DFT results

TaLaBa₂O₆ (R3̄, no. 148), substitutional Ce on the Ba site, 12.5% Ce substitution / HISS / calculated gap between filled and empty levels: 0.363 eV / largest spin moment on one atom: 1.026 μB
TlMgO₆I (P312, no. 149), neutral Tl self-interstitial, 27-site supercell / TASK / calculated gap between filled and empty levels: 0.000 eV
Ga₂V₃C (P4₁32, no. 213) / HSE06 / calculated gap between filled and empty levels: 0.000 eV
TeI₄ (P1̄, no. 2), neutral I vacancy (site 3 of 4), 30-site supercell / r2SCAN+D3(BJ) / calculated gap between filled and empty levels: 0.456 eV